## gas-phase dissociation BCl(NEtMe)⁺ → BCl⁺ + NEtMe
ωB97M-V//ωB97X-D3(BJ) results
remark: not checked against measurements
dissociation energy at 0 K: 7.34 eV

## gas-phase dissociation SiCl(OSiH3)⁺ → SiCl + SiH3O⁺ (rearranged)
ωB97M-V//ωB97X-D3(BJ) results
remark: not checked against measurements
dissociation energy at 0 K: 2.53 eV

## the gas-phase dissociation ZnEtPh⁻ → ZnEt⁻ + Ph
ωB97M-V//ωB97X-D3(BJ) results
remark: not checked against measurements; the ion is at best metastable
dissociation energy at 0 K: 2.46 eV

## unimolecular decomposition W(C6H6)(CO)2⁻ → CO + W(C6H6)(CO)⁻ in vacuum
ωB97M-V//ωB97X-D3(BJ) results
remark: not checked against measurements; a ground state's spin is unsure
dissociation energy at 0 K: 2.77 eV

## gas-phase dissociation ZrF(NMe2)2⁻ → ZrF(NMe2) + NMe2⁻
ωB97M-V//ωB97X-D3(BJ) results
remark: not checked against measurements; a ground state's spin is unsure
dissociation energy at 0 K: 3.88 eV

## gas-phase dissociation MeNHNH2⁺ → NHMe⁺ (rearranged) + NH2, parent molecule: methylhydrazine
ωB97M-V//ωB97X-D3(BJ) results
remark: not checked against measurements
dissociation energy at 0 K: 1.17 eV

## gas-phase dissociation InH(NMe3)⁻ (in loosely held pieces) → InH⁻ + NMe3
ωB97M-V//ωB97X-D3(BJ) results
remark: not checked against measurements; the ion is at best metastable; a dipole-bound anion wouldn't show in this basis
dissociation energy at 0 K: 0.13 eV

## gas-phase dissociation InMe2(OAc)⁺ → InMe2 + OAc⁺ (rearranged)
ωB97M-V//ωB97X-D3(BJ) results
remark: not checked against measurements
dissociation energy at 0 K: 3.62 eV

## Cl⁻ formation from gas-phase ZrCl(NH2)3⁻ by neutral loss of Zr(NH2)3
ωB97M-V//ωB97X-D3(BJ) results
remark: not checked against measurements; the ion is at best metastable; a dipole-bound anion wouldn't show in this basis
dissociation energy at 0 K: 1.57 eV

## gas-phase dissociation furan⁺ → C4H3O (SMILES [c]1ccoc1) + H⁺
ωB97M-V//ωB97X-D3(BJ) results
remark: not checked against measurements
dissociation energy at 0 K: 9.92 eV

## gas-phase dissociation MgH(NMe2)⁻ → MgH + NMe2⁻
ωB97M-V//ωB97X-D3(BJ) results
remark: not checked against measurements
dissociation energy at 0 K: 2.64 eV

## dissociation of gaseous TaCl4(NC4H8)⁻ into TaCl4 and NC4H8⁻, ligand: pyrrolidino
ωB97M-V//ωB97X-D3(BJ) results
remark: not checked against measurements
dissociation energy at 0 K: 4.83 eV

## the gas-phase dissociation Ru(chd)(CO)2⁺ → Ru(CO)2 + chd⁺, chd: 1,3-cyclohexadiene
ωB97M-V//ωB97X-D3(BJ) results
remark: not checked against measurements
dissociation energy at 0 K: 3.92 eV

## gas-phase dissociation HfCl(NMe2)⁻ → Hf(NMe2) + Cl⁻
ωB97M-V//ωB97X-D3(BJ) results
remark: not checked against measurements
dissociation energy at 0 K: 2.21 eV

## the gas-phase dissociation BMeI2⁻ → BI2⁻ + CH3
ωB97M-V//ωB97X-D3(BJ) results
remark: not checked against measurements
dissociation energy at 0 K: 3.21 eV

## O⁻ formation from gas-phase BOCl2⁻ by neutral loss of BCl2
ωB97M-V//ωB97X-D3(BJ) results
remark: not checked against measurements
dissociation energy at 0 K: 8.55 eV

## loss of NH2⁺ from gaseous InH(NH2)2⁺ to leave neutral InH(NH2)
ωB97M-V//ωB97X-D3(BJ) results
remark: not checked against measurements
dissociation energy at 0 K: 5.87 eV

## H atom loss from gas-phase SiHF3⁻ to give SiF3⁻
ωB97M-V//ωB97X-D3(BJ) results
remark: not checked against measurements; the ion is at best metastable
dissociation energy at 0 K: 1.00 eV

## removal of one neutral hydrogen atom from GeHCl⁺ in vacuum to leave GeCl⁺
ωB97M-V//ωB97X-D3(BJ) results
remark: not checked against measurements
dissociation energy at 0 K: 0.71 eV

## gas-phase dissociation HfCp(OMe)3⁺ → HfCp(OMe)2⁺ + OCH3
ωB97M-V//ωB97X-D3(BJ) results
remark: not checked against measurements
dissociation energy at 0 K: 2.37 eV

## the gas-phase dissociation CoO⁻ → Co + O⁻
ωB97M-V//ωB97X-D3(BJ) results
remark: not checked against measurements; unsure, as CCSD(T) disagrees; a ground state's spin is unsure
dissociation energy at 0 K: 4.11 eV

## the gas-phase dissociation SnMe3(NHMe)⁺ → SnMe3 + NHMe⁺ (rearranged)
ωB97M-V//ωB97X-D3(BJ) results
remark: not checked against measurements
dissociation energy at 0 K: 1.46 eV

## gas-phase dissociation GeH2Me⁺ → GeH2 + CH3⁺
ωB97M-V//ωB97X-D3(BJ) results
remark: not checked against measurements
dissociation energy at 0 K: 4.59 eV

## the gas-phase dissociation SnMe3(NC4H8)⁻ → SnMe3 + NC4H8⁻, ligand: pyrrolidino
ωB97M-V//ωB97X-D3(BJ) results
remark: not checked against measurements; the ion is at best metastable
dissociation energy at 0 K: 1.71 eV

## the gas-phase dissociation Ni(CO)3⁻ → Ni(CO)2⁻ + CO
ωB97M-V//ωB97X-D3(BJ) results
remark: not checked against measurements; the double hybrid and the other functionals disagree
dissociation energy at 0 K: 1.71 eV

## gas-phase dissociation GaMe2(CH2SiMe3)⁻ → GaMe2 + CH2SiMe3⁻
ωB97M-V//ωB97X-D3(BJ) results
remark: not checked against measurements; the ion is at best metastable
dissociation energy at 0 K: 2.39 eV

## the gas-phase dissociation RuCpMe(CO)⁻ → RuMe(CO) + Cp⁻
ωB97M-V//ωB97X-D3(BJ) results
remark: not checked against measurements
dissociation energy at 0 K: 3.30 eV

## gas-phase dissociation (COF)2⁻ → OCFCO⁻ (as loosely held pieces) + F, parent molecule: oxalyl fluoride
ωB97M-V//ωB97X-D3(BJ) results
remark: not checked against measurements
dissociation energy at 0 K: 4.01 eV

## the gas-phase dissociation RuOF3⁺ → RuF3⁺ + O
ωB97M-V//ωB97X-D3(BJ) results
remark: not checked against measurements; a ground state's spin is unsure
dissociation energy at 0 K: 3.29 eV

## gas-phase dissociation InMe2(AsH3)⁺ → InMe(AsH3)⁺ + CH3
ωB97M-V//ωB97X-D3(BJ) results
remark: not checked against measurements
dissociation energy at 0 K: 2.80 eV

## Cl atom loss from gas-phase SiFCl2Br⁻ to give SiFClBr⁻
ωB97M-V//ωB97X-D3(BJ) results
remark: not checked against measurements
dissociation energy at 0 K: 2.59 eV

## the gas-phase dissociation YI⁺ → Y + I⁺
ωB97M-V//ωB97X-D3(BJ) results
remark: not checked against measurements; includes a large, rough spin-orbit shift; an atom's spin-orbit lowering may be too small
dissociation energy at 0 K: 7.40 eV